DFT results

WC run on GdCoNi4 [Cmmm] finished: electronic DOS in a window of about ±0.2 eV centered on the Fermi energy = 1.191 states/eV per atom, electron spin polarization in an energy window around E_F = -51.04 %, largest atomic spin magnetic moment = 6.853 Bohr magnetons
WC run on SbAl [I41/amd] finished: electronic DOS in a window of about ±0.2 eV centered on the Fermi energy = 0.526 states/eV per atom, ⟨v_F⟩ = 10.30 10⁵ m/s
revPBE run on TiVCo2 [Pmm2], +2.4% biaxial strain parallel to (001) finished: electronic DOS in a window of about ±0.2 eV centered on the Fermi energy = 1.445 states/eV per atom, ⟨v_F⟩ = 2.221 10⁵ m/s
PBE run on AlCNi3 [Pm-3m], -2.25% biaxial strain parallel to (001) finished: electronic DOS in a window of about ±0.2 eV centered on the Fermi energy = 0.415 states/eV per atom, strain energy E_s = 15.74 meV/atom, average in-plane stress (tensile positive) = -10.66 GPa
PBE run on InTe [Fm-3m] finished: electronic DOS in a window of about ±0.2 eV centered on the Fermi energy = 0.496 states/eV per atom, ⟨v_F⟩ = 9.352 10⁵ m/s, unscreened plasma energy averaged over polarisation directions = 6.520 eV, (ρλ)_avg over directions = 12.12 10⁻¹⁶ Ω m²
PBE run on CsCl-type LaZn [Pm-3m] finished: electronic DOS in a window of about ±0.2 eV centered on the Fermi energy = 1.070 states/eV per atom, ⟨v_F⟩ = 4.000 10⁵ m/s
LDA run on Ga3NPAs [P3m1] finished: electronic DOS in a window of about ±0.2 eV centered on the Fermi energy = 0.085 states/eV per atom
optB88-vdW run on MoReTe4 [P-6m2], P = 8 GPa finished: electronic DOS in a window of about ±0.2 eV centered on the Fermi energy = 0.583 states/eV per atom
PBE run on IrCoNi2Si4 [Pm], -1.2% biaxial strain parallel to (001) finished: electronic DOS in a window of about ±0.2 eV centered on the Fermi energy = 0.349 states/eV per atom
r²SCAN+rVV10 run on TaZn3 [Pm-3m] finished: electronic DOS in a window of about ±0.2 eV centered on the Fermi energy = 0.293 states/eV per atom, ⟨v_F⟩ = 6.271 10⁵ m/s
optB86b-vdW run on VTaC2 [R-3m], +1% biaxial strain in the (0001) plane finished: electronic DOS in a window of about ±0.2 eV centered on the Fermi energy = 0.444 states/eV per atom, ⟨v_F⟩ = 4.646 10⁵ m/s
r²SCAN run on MnCoNi6 [P4/mmm], +1.6% biaxial strain parallel to (001) finished: electronic DOS in a window of about ±0.2 eV centered on the Fermi energy = 0.897 states/eV per atom, electron spin polarization in an energy window around E_F = -65.80 %, largest atomic spin magnetic moment = 3.650 Bohr magnetons
PBE run on CaCo2CO [Fmmm] finished: electronic DOS in a window of about ±0.2 eV centered on the Fermi energy = 0.479 states/eV per atom
WC run on Mn6InSb [P-6m2], spin-paired calculation finished: electronic DOS in a window of about ±0.2 eV centered on the Fermi energy = 2.465 states/eV per atom
PBEsol run on WCrO6 [P4/mmm], P = 12 GPa finished: electronic DOS in a window of about ±0.2 eV centered on the Fermi energy = 0.398 states/eV per atom
LDA run on NbMoN [P3m1] finished: electronic DOS in a window of about ±0.2 eV centered on the Fermi energy = 0.592 states/eV per atom, ⟨v_F⟩ = 5.562 10⁵ m/s